Calculated properties

La4IrBr5 in C2/m; DFT-HSE06; theoretical band-gap energy 0.00 eV
RbPoF5 in Ima2, no. 46; DFT-r2SCAN; V/N 17.2 Å³ per atom
Cs4CrAgAs2 in Imm2, no. 44; DFT-r2SCAN; V/N 37.3 Å³ per atom
BaPdGe in P213; DFT-PBE; net magnetic moment μ 0.00 μB/atom